Simulation summary

1. MgZnO2 [P4/mmm]: GGA-PBEsol (remark: doubtful: it includes the strain energy of another functional's geometry) energy of mixing from ZnO and MgO in the Fm-3m structure -9.745 meV/atom
2. magnesium zinc oxide Mg₅Zn₃O₈ [I4/mmm, tetragonal]: r²SCAN (remark: doubtful: it includes the strain energy of another functional's geometry) energy of mixing from ZnO and MgO in the Fm-3m structure -3.477 meV/atom
3. magnesium zinc oxide MgZn₇O₈ [Fm3̄m, cubic]: r²SCAN (remark: doubtful: it includes the strain energy of another functional's geometry) energy of mixing from ZnO and MgO in the Fm-3m structure -0.892 meV/atom